First-principles data

r2SCAN run on InGaZnO₄ in the amorphous state, In atom (with a share of the trapped electrons; neighbours O at 2.13, 2.20, 2.24, 2.25 and 2.36 Å; nearest metal Ga at 2.97 Å; 2.1 Å from the defect) at an O vacancy with one H 2.4 Å away (charge -1; as H on metal; the missing O was bonded to 3 In and 1 Ga; the metals nearest to the vacant site are Ga at 1.4 Å, In at 1.9 Å, In at 2.1 Å, In at 2.5 Å and Ga at 3.4 Å) (remark: not checked against measurements; a learned potential made the glass; it may ionize in a larger cell; metals trap two of the electrons, and in HSE06 such forms are almost never as stable as charge +1; without the cell's charged background, about 0.2 eV higher per unit of positive charge; with the core hole its sign may differ) finished: initial-state contribution to the In 1s binding energy shift from the average over In atoms in the defect-free film = 0.08 eV, In 1s BE shift (initial state only, same atom, defective minus pristine) = 0.31 eV
r2SCAN with HSE06 band edges run on InAlP2 [P-4m2], Cr on Al's site (remark: this method missed its lab check) finished: upper limit of the stable charge-state range = 1 e